At the DFT-r2SCAN level, the (10-1) surface of TaNb5C6 (space group C2/m) shows a work function of 3.62 eV.
At the DFT-r2SCAN level, the PrNiGe3 (100) surface (space group Cmmm) (no spin) shows a work function of 4.05 eV.
According to DFT-r2SCAN, the L12 TiPd3 (211) surface has a work function of 4.48 eV.
At the DFT-r2SCAN level, the (0001) surface of RhPd (space group R-3m) shows a work function of 4.97 eV.